First-principles data

acetic acid adsorbed on bare θ-TaN(0001), ending in Ta, intact molecule, surface coverage 1.12 nm^-2 | r²SCAN+rVV10 (remark: the surface is metastable, as it has a lower form; at best metastable, as a reacted form is lower in r2SCAN+rVV10) | shortest adsorbate–surface O–Ta distance 2.10 Å | shortest adsorbate–surface C–Ta distance 2.19 Å | largest change in C-O bond length on adsorption 0.335 Å | largest Δr(C–C) upon adsorption -0.009 Å | largest change in C-H bond length on adsorption 0.007 Å